Crystal & Space group & Case & Functional & Remark & Result \\
\hline
monoclinic HfO2 & P21/c & C on O's site next to Ta on Hf's site, charge +2, spin 1/2, on the O site with 3 Hf at a mean 2.08 Å, about C1 symmetry, nucleus: O with 3 Hf at 2.05 to 2.10 Å, 2.8 Å from the atom with the most spin & r²SCAN on HSE06 geometries & - & oxygen-17 quadrupole coupling constant (QCC) -0.65 MHz; local spin population from Voronoi analysis 0.021 electrons \\
MgO & Fm-3m & vanadium (V, which isn't a vacancy) on Mg's site, charge 0, spin 3/2, about Oh symmetry, nucleus: O with 5 Mg at 2.08 to 2.11 Å and 1 V at 2.14 Å, 2.14 Å from the atom with the most spin, mean of 6 alike & r²SCAN on HSE06 geometries & - & oxygen-17 quadrupole coupling constant (QCC) -0.70 MHz; local spin population from Voronoi analysis 0.049 electrons \\
β-Ga2O3 & C2/m & Re on Ga's site, charge +3, spin 1/2, on the Ga site with 6 O at a mean 2.00 Å, about Cs symmetry, nucleus: O with 1 Re at 1.88 Å and 2 Ga at 1.92 to 2.13 Å, 1.88 Å from the atom with the most spin, mean of 2 alike & r²SCAN on HSE06 geometries & - & oxygen-17 quadrupole coupling constant (QCC) -2.21 MHz; local spin population from Voronoi analysis 0.064 electrons \\
alpha-Al2O3 & R-3c & Ga on Al's site next to Mg on Al's site, charge +2, spin 3/2, about C1 symmetry, nucleus: O with 4 Al at 1.87 to 2.02 Å, 4.59 Å from the atom with the most spin & r²SCAN on HSE06 geometries & - & oxygen-17 quadrupole coupling constant (QCC) -1.05 MHz; local spin population from Voronoi analysis 0.147 electrons \\
monoclinic zirconia & P2$_1$/c & interstitial hydrogen next to zirconium-site aluminum (H$_{\mathrm{i}}$–Al$_{\mathrm{Zr}}$), charge +1, spin 1/2, about C1 symmetry, nucleus: O with 1 Al at 1.98 Å and 3 Zr at 2.22 to 2.70 Å, 2.47 Å from the atom with the most spin & r²SCAN on HSE06 geometries & a lower, rearranged state exists; the sign means little, as η is near 1 & oxygen-17 quadrupole coupling constant (QCC) -2.24 MHz \\
HfZrO4 & Pc & Al on Hf's site next to Ta on Hf's site, polar orthorhombic phase, Hf and Zr in alternate (001) planes, charge -1, spin 1/2, about C1 symmetry, nucleus: O with 1 Ta at 2.04 Å, 1 Zr at 2.12 Å and 1 Hf at 2.16 Å, 2.04 Å from the atom with the most spin & r²SCAN on HSE06 geometries & - & oxygen-17 quadrupole coupling constant (QCC) 2.35 MHz; local spin population from Voronoi analysis 0.040 electrons \\
rutile TiO2 & P42/mnm & Mg on Ti's site next to Mg on Ti's site, charge -1, spin 1/2, about C1 symmetry, nucleus: O with 3 Ti at 1.90 to 2.01 Å, 2.53 Å from the atom with the most spin & PBEsol on HSE06 geometries & this charge is never the stable one; the sign means little, as η is near 1 & oxygen-17 quadrupole coupling constant (QCC) 1.12 MHz \\